DFT results

Q: What does PBEsol give for hexagonal yttrium manganite (space group P6_3cm, No. 185) (remark: in its own antiferromagnetic order)?
A: The magnetization M is 0.00 μB per atom.
Experimentally, YMnO3 (hexagonal, P63cm) has a saturation moment per atom of 0.04 μB (in a saturating field, average per Mn over oxygen-deficient strained film on Al2O3 with coexisting ferromagnetic and antiferromagnetic regions, SQUID magnetometry).

Q: What does PBEsol give for zinc-blende ZnTe?
A: The NAC-corrected ω_max at Γ is 204 1/cm and the Γ-point LO phonon wavenumber is 204 1/cm.
Experiment gives it a zone-centre LO phonon of 206 cm⁻¹ (ZnS structure, infrared reflectivity oscillator fit).

Q: What does rev-vdW-DF2 give for tetragonal lead titanate (space group P4mm, No. 99)?
A: The formation enthalpy is -2.48 eV/atom.
In the lab, it shows a formation enthalpy of -286.5 kcal/mol (distorted CaTiO3 type, 298 K).

Q: What does HISS give for rock-salt ytterbium monosulfide (space group Fm-3m, No. 225) (r2SCAN-optimized structure)?
A: The calculated bandgap energy is 1.13 eV.
Experimentally, it has a band gap of 1.0 eV (approximate).